| compound | symmetry | system | method | remark | result |
|---|---|---|---|---|---|
| ordered Sn0.1Si0.4Ge0.5 | R3m, #160 | +1% biaxial strain in the (0001) plane | DFT (PBEsol) | - | density of states within about 0.2 eV of the Fermi level 0.059 states/eV per atom; energy relative to the unstrained cell 1.900 meV/atom; mean in-plane stress, positive in tension 1.511 GPa |
| ordered Zr0.25Ti1.75N | Amm2, #38 | -3% uniaxial strain along [001], other dimensions held | DFT (PBE) | - | mean distance to the nearest neighbour 2.053 Å; shortest distance from Ti to its first shell of neighbours 1.987 Å; longest distance from Ti to its first shell of neighbours 2.113 Å |
| SnSiO4 | Pc | - | DFT (r2SCAN) | - | volume 15.7 Å³ per atom |
| Li6CuCl8 | Fm-3m, #225 | - | MACE-MPA-0 (machine-learned potential) | - | lowest optical phonon at the zone centre (negative if imaginary) 61.94 cm⁻¹ |
| ordered Na0.25Rb0.75H | Pmmm, #47 | Pmm2 order | HSE06@PBE | - | calculated band gap 3.32 eV |
| Al3PAs2 | Imm2, #44 | +2% uniaxial strain along [010] | DFT (PBEsol) | - | longest distance from Al to its first shell of neighbours 2.472 Å; mean transverse strain -0.530 % |
| CoFe3B4 | Pm, #6 | -3.6% biaxial strain in the (010) plane, other dimensions held | DFT (PBE) | - | mean distance to the nearest neighbour 1.919 Å; shortest distance from B to its first shell of neighbours 1.789 Å; longest distance from B to its first shell of neighbours 1.795 Å |
| ScInO3 | R32, #155 | - | RPBE | - | bulk modulus 147 GPa |
| boron nitride | P-6m2, #187 | +3% biaxial strain in the (0001) plane, other dimensions held | rev-vdW-DF2 | - | lowest optical phonon at the zone centre (negative if imaginary) 58.90 cm⁻¹ |
| ordered InP0.25As0.75 | I212121, #24 | - | PW91 | - | calculated band gap 0.00 eV |
| CdSiN2 | P3m1, #156 | - | DFT (PBE) | - | density 5.597 g/cm³; mean distance to the nearest neighbour 1.846 Å; lattice constant a 3.155 Å; lattice constant c 5.799 Å; mean distance from the Cd site to its 4 nearest neighbours 2.210 Å |
| Na3Cr4O8 | Pmmn | - | DFT (r2SCAN) | - | net moment 0.73 μB per atom |
| ordered ScSbSe0.5Te2.5 | Cm, #8 | - | PBE+D3(BJ) | - | volume 27.0 Å³ per atom |
| ordered In0.25Ga0.75Se0.75S0.25 | P3m1, #156 | +2% biaxial strain in the (0001) plane | r2SCAN+rVV10 | - | volume 25.6 Å³ per atom |
| Pb3C2Ge | P3m1, #156 | - | MACE-MPA-0 (machine-learned potential) | - | bulk modulus 54 GPa |
| Zr4WC5 | R-3m | +3% uniaxial strain along [0001] | DFT (PBEsol) | - | calculated band gap 0.00 eV |
| Mg6SeTe5 | P-3m1, #164 | - | DFT (PBEsol) | - | volume 24.8 Å³ per atom |
| TiMoCN | P3m1, #156 | -3.6% biaxial strain in the (10-10) plane | DFT (PBEsol) | - | calculated band gap 0.00 eV |
| HgSe2 | Pa-3 | on the lattice of HgS2 | DFT (PBE) | - | lowest optical phonon at the zone centre (negative if imaginary) -30.30 cm⁻¹ |
| Co6PtPd | P4/mmm | on the lattice of Co6PtNi | DFT (PBEsol) | - | net moment 1.32 μB per atom |
| ordered Ta0.5Nb0.5P | Pmm2, #25 | - | DFT (PBE) | - | volume 16.0 Å³ per atom |
| CsCl-type MgPd | - | - | DFT (PBE) | doubtful | mean Fermi velocity 6.156 10⁵ m/s |
| HfMoP2 | Imm2 | -3.6% uniaxial strain along [100] | revTPSS | - | density of states at the Fermi level 0.172 states/eV per atom; mean Fermi velocity 3.330 10⁵ m/s |
| ZrAsBr | - | 2D sheet, +4% biaxial strain in its plane | PET-MAD-S 1.6 (machine-learned potential) | - | energy relative to the unstrained cell 23.65 meV/atom; mean in-plane stress, positive in tension 2.037 N/m |
| Zr2MoN3 | P-3m1 | -2.4% uniaxial strain along [0001] | DFT (PBEsol) | - | density of states within about 0.2 eV of the Fermi level 0.530 states/eV per atom; energy relative to the unstrained cell 4.969 meV/atom; uniaxial stress, positive in tension -5.926 GPa |
| PbSi3C2Ge2 | P3m1, #156 | on the lattice of SnSi3C2Ge2 | GFN1-xTB (tight binding) | - | density of states within about 0.2 eV of the Fermi level 0.221 states/eV per atom |
| D019 yttrium trialuminide | P63/mmc, #194 | -3.6% biaxial strain in the (0001) plane, other dimensions held | PET-OMAD-S (machine-learned potential) | without LO-TO splitting | top optical phonon 330 cm⁻¹ |
| Sr2TiN2Br2 | I4/mmm, #139 | +0.8% uniaxial strain along [001] | PET-OMAD-S (machine-learned potential) | - | volume 19.8 Å³ per atom |
| In6AlSb7 | R3, #146 | -1.2% biaxial strain in the (0001) plane | DFT (PBE) | - | volume 34.9 Å³ per atom |
| Ca2H3NO6 | P-62m | - | DFT-LDA | - | mean electron mass 1.85 electron masses |
| spinel zinc gallate | Fd-3m, #227 | - | DFT (PBEsol) | - | calculated band gap 2.48 eV |
| ordered Cd0.75Zn0.25S0.25Se0.75 | Pm, #6 | - | DFT (PBE) | - | mean distance from the Cd site to its 4 nearest neighbours 2.640 Å |